1. tetragonal Ca2Ba2Sb2Se in No. 139: TASK harmonic mean of the directional hole effective masses 0.630 m_e